Simulation summary

According to DFT (PBEsol), Lu$_2$Ti$_4$Ga$_3$N$_3$ in #63 has a formation energy per atom of -1.33 eV per atom. In experiments on SiO2 (P3221), the formation enthalpy is -910.9 kJ/mol (low quartz (α-quartz), 298 K). According to r2SCAN meta-GGA, alpha-quartz SiO$_2$ in #154 has a formation energy per atom of -3.02 eV per atom.